| Formula | System | Method | Remark | Zr 3d binding energy shift with respect to the pristine bulk [eV] |
|---|---|---|---|---|
| m-ZrO₂ | C dopant on an O site paired with an O vacancy, charge 0, on the O site with 3 Zr at 2.05 to 2.16 Å and the O site with 4 Zr at 2.15 to 2.27 Å, atom: Zr with 5 O at 2.07 to 2.32 Å and 1 C at 2.09 Å, 2.1 Å from the defect | PBEsol ΔSCF on r2SCAN geometries | such values missed their lab check, which had only other elements | -1.09 |